1. V$_{2}$Mn$_{4}$Al$_{3}$ [P$\bar{3}$m1]: DFT (r2SCAN) cell volume per atom 13.9 Å3/atom
2. C$_{6}$H$_{20}$FeN$_{14}$O$_{8}$ [P$\bar{1}$]: r2SCAN+rVV10 conduction-band density-of-states effective mass 16 m_e, effective density of states at the conduction band edge at room temperature 1.6e+21 per cm³, CB1–CB2 separation within the CBM spin channel 0.16 eV, E$_{CBM}$(opposite spin) − E$_{CBM}$ 0.20 eV, hole DOS mass m$_{dh}$ 13 m_e, N$_{v}$ at room temperature 1.1e+21 per cm³